According to hybrid DFT (HSE06), SrGaGeH (space group P3m1) has a magnetic moment of 0.00 μB/atom.
According to DFT (r2SCAN), LiLuO2 (space group I41/amd) has a magnetic moment of 0.00 μB/atom.
At the DFT (r2SCAN) level, Sc3NiAlSi4 (space group Cmmm) shows a magnetic moment of 0.00 μB/atom.
At the DFT (PBE) level, ErBi2O4I (space group P4/mmm) (remark: 4f moments left out) shows a magnetic moment of 0.00 μB/atom.
According to DFT (r2SCAN), SmPb2Sn (space group P4/mmm) (remark: 4f moments left out) has a magnetic moment of 0.00 μB/atom.
At the DFT (r2SCAN) level, RbPaF6 (space group Fm-3m) shows a magnetic moment of 0.00 μB/atom.
At the r²SCAN+U level, Rb2CoPtF6 (space group Fm-3m) shows a magnetic moment of 0.10 μB/atom.
According to rev-vdW-DF2, H3Cl3O2 (space group Cm) has a magnetic moment of 0.00 μB/atom.
According to DFT (r2SCAN), LiCeMgHg (space group F-43m) has a magnetic moment of 0.00 μB/atom.
According to r²SCAN+D4, Cl4O7 (space group P1) has a magnetic moment of 0.00 μB/atom.
According to r²SCAN+rVV10, silver pertechnetate (space group I-42m) has a magnetic moment of 0.00 μB/atom.
According to r²SCAN+U, Li3NiSbO5 (space group P-1) (remark: the magnetic order is undecided) has a magnetic moment of 0.00 μB/atom.
According to DFT (r2SCAN), Rb2LiScSb2 (space group Pccm) has a magnetic moment of 0.00 μB/atom.
At the DFT (r2SCAN) level, La2Co3 (space group Cmce) shows a magnetic moment of 0.00 μB/atom.
At the r²SCAN+U level, Lu5Cr3O12 (space group P21/c) shows a magnetic moment of 0.00 μB/atom.
According to DFT (r2SCAN), ThNi3Pd2 (space group Cmmm) has a magnetic moment of 0.17 μB/atom.
According to DFT (r2SCAN), Pd2AgCd (space group I4/mmm) has a magnetic moment of 0.00 μB/atom.
At the DFT (PBEsol) level, Li2LaPd2 (space group I4/mmm) shows a magnetic moment of 0.00 μB/atom.
According to DFT (r2SCAN), CeRu4B4 (space group P42/nmc) has a magnetic moment of 0.00 μB/atom.
At the DFT (r2SCAN) level, Ac3FeSb6 (space group C222) shows a magnetic moment of 0.00 μB/atom.
At the r²SCAN+U level, calcium manganate (space group Fddd) shows a magnetic moment of 0.00 μB/atom.
At the DFT (PBEsol) level, Ti2VH7 (space group P-3m1) shows a magnetic moment of 0.00 μB/atom.
According to DFT (r2SCAN), Ca2FeTiO6 (space group P-1) has a magnetic moment of 0.00 μB/atom.
At the DFT (PBEsol) level, LaMnPt (space group Pnma) shows a magnetic moment of 0.00 μB/atom.